Calculations on hydrogen at an interstitial site (H(i)) in alpha-quartz SiO2 (P3221, No. 154) (net magnetization 0 μB (q = +1), 1 μB (q = 0)) with HSE06 (remark: one charge is never the lowest (negative U); one vibration describes it poorly; from an extrapolated curve; such values missed their lab check) yield a dimensionless Huang–Rhys coupling constant S for the defect relaxing in charge state 0 from its charge +1 geometry of 110.
Calculations on N on O's site next to interstitial H in monoclinic HfO2 (P21/c) (on the O site with 3 Hf neighbours at a mean 2.08 Å, net spin 0 μB at charge +2 and 1 μB at charge +1) with DD-r2SCAN (remark: a lower electronic state was found; one charge is never the lowest (negative U); one vibration describes it poorly; such values missed their lab check) yield a dimensionless Huang–Rhys coupling constant S for the defect relaxing in charge state +2 from its charge +1 geometry of 39, an effective vibrational energy ħΩ of the charge +2 state along the +2/+1 configuration coordinate of 78 meV, a dimensionless Huang–Rhys coupling constant S for the defect relaxing in charge state +1 from its charge +2 geometry of 110 and an effective vibrational energy ħΩ of the charge +1 state along the +2/+1 configuration coordinate of 33 meV.